DFT results

r²SCAN run on diamond-cubic Ge in Fd-3m, Si on Ge's site next to Si on Ge's site, at the measured lattice, charge 0, D3d symmetry, local vibrational mode: the 2nd highest of 3, shared by the defect's Si and Si, 2-fold degenerate finished: vibrational frequency in the harmonic approximation = 390 1/cm, vibrational wavenumber in the harmonic approximation using a cell with 64 sites and a single k point = 382 1/cm, harmonic frequency with ³⁰Si replacing ²⁸Si at both Si sites of the defect = 380 1/cm
HSE run on a C dangling bond (backed by three C, a C on a Si site of the top layer) near the interface of SiO2 on the polar faces of 4H-SiC (model 4), 0.9 Å into the 4H-SiC from interface 1, the Si face, (0001), of 4H-SiC against SiO2, total charge 0, reaction: C-H + NH3 → C-NH2 + H2 (remark: one path at one site in one model; the bonds that change differ from those named; not checked against measurements) finished: Ea (forward) = 3.90 eV, reverse activation energy = 2.94 eV, reaction energy = 0.95 eV